crystal & symmetry & case & theory & remark & principal ¹⁷O hyperfine value (smallest in size) [MHz] & principal ¹⁷O hyperfine value (middle in size) [MHz] & principal ¹⁷O hyperfine value (largest in size) [MHz] & core-polarization part of the isotropic ¹⁷O hyperfine coupling [MHz] \\
\hline
α-quartz silica & P3$_{2}$21, #154 & nitrogen–copper complex ($\mathrm{N_{O}}$–$\mathrm{Cu_{i}}$), charge -1, spin 1/2, about C1 symmetry, nucleus: O with 2 Si at 1.59 to 1.65 Å, 3.7 Å from the atom with the most spin & HSE06 & this charge is never the stable one & -8.10 & -8.22 & -12.2 & 0.65 \\
baddeleyite-type hafnium oxide & - & hafnium–oxygen divacancy ($\mathrm{V_{Hf}}$–$\mathrm{V_{O}}$), charge -1, spin 1/2, on the O site with 3 Hf at a mean 2.08 Å, about C1 symmetry, nucleus: O with 3 Hf at 2.05 to 2.15 Å, 2.59 Å from the atom with the most spin & HSE06 & this charge is never the stable one & -4.00 & -4.26 & -26.8 & 6.09 \\
sinoite (disilicon dinitride oxide) & - & nitrogen–hydrogen complex ($\mathrm{N_{O}}$–$\mathrm{H_{i}}$), charge -1, spin 1/2, about Cs symmetry, nucleus: O with 2 Si at 1.62 to 1.63 Å, 3.81 Å from the atom with the most spin, mean of 2 alike & HSE06 & this charge is never the stable one & -10.7 & -10.8 & -11.6 & -0.06 \\
monoclinic zirconia & - & substitutional germanium on the zirconium site ($\mathrm{Ge_{Zr}}$), charge +1, spin 1/2, about C1 symmetry, nucleus: O with 1 Ge at 1.88 Å and 2 Zr at 2.15 to 2.28 Å, 2.62 Å from the atom with the most spin & HSE06 & - & 3.28 & 3.59 & -16.6 & 5.32 \\
B4 zinc oxide & - & vacancy–hydrogen complex ($\mathrm{V_{Zn}}$–$\mathrm{H_{i}}$), charge +1, spin 1, about Cs symmetry, nucleus: O with 3 Zn at 2.01 to 2.02 Å, with the most spin, mean of 2 alike & HSE06 & - & 35.6 & 35.9 & -149 & 53.3 \\
α-alumina & R$\bar{3}$c, #167 & substitutional lanthanum on the aluminum site ($\mathrm{La_{Al}}$), charge +2, spin 1, about C1 symmetry, nucleus: O with 3 Al at 1.87 to 1.95 Å, 1 O at 2.10 Å and 1 La at 2.23 Å, 2.1 Å from the atom with the most spin & HSE06 & - & -5.81 & -6.05 & -99.6 & 26.2 \\
monoclinic gallium oxide & - & vacancy on the gallium sublattice ($\mathrm{V_{Ga}}$), charge +1, spin 1, on the Ga site with 4 O at a mean 1.84 Å, about C1 symmetry, nucleus: O with 1 O at 1.31 Å and 1 Ga at 1.99 Å, 5.6 Å from the atom with the most spin & HSE06 & a lower, rearranged state exists; the state is in doubt & 13.7 & 16.2 & -89.0 & 28.5 \\
alpha-quartz germanium dioxide & P3$_{1}$21, #152 & substitutional fluorine on the oxygen site ($\mathrm{F_{O}}$), charge 0, spin 1/2, about C1 symmetry, nucleus: O with 2 Ge at 1.75 Å, 3.33 Å from the atom with the most spin & HSE06 & this charge is never the stable one & -9.61 & -9.64 & -11.9 & 0.22 \\
IGZO & P2/m, #10 & tungsten–vacancy complex ($\mathrm{W_{In}}$–$\mathrm{V_{Zn}}$), Ga and Zn ordered in rows, charge +2, spin 1/2, on the In site with 6 O at a mean 2.19 Å, about C1 symmetry, nucleus: O with 1 Zn at 1.99 Å and 3 In at 2.16 to 2.18 Å, 2.92 Å from the atom with the most spin & HSE06 & not fully relaxed & 0.71 & 0.82 & -9.14 & 2.53 \\
HZO & Pc, #7 & substitutional magnesium on the hafnium site ($\mathrm{Mg_{Hf}}$), polar orthorhombic phase, Hf and Zr in alternate (001) planes, charge -1, spin 1/2, about C1 symmetry, nucleus: O with 2 Hf at 2.03 to 2.21 Å and 1 Zr at 2.17 Å, 2.6 Å from the atom with the most spin & HSE06 & - & -1.37 & -1.58 & -37.7 & 10.1 \\
anatase (titanium dioxide) & - & substitutional iron on the titanium site ($\mathrm{Fe_{Ti}}$), charge +2, spin 2, about Cs symmetry, nucleus: O with 1 Fe at 1.90 Å and 2 Ti at 2.16 to 2.33 Å, 1.9 Å from the atom with the most spin & HSE06 & a lower, rearranged state exists & 12.2 & 16.5 & -80.2 & 28.4 \\
hafnium silicate & I4$_{1}$/amd, #141 & silicon on the hafnium site ($\mathrm{Si_{Hf}}$), charge -1, spin 1/2, about C1 symmetry, nucleus: O with 2 Si at 1.66 to 1.74 Å and 1 Hf at 2.29 Å, 1.74 Å from the atom with the most spin & HSE06 & - & -58.4 & -59.0 & -82.1 & 5.05 \\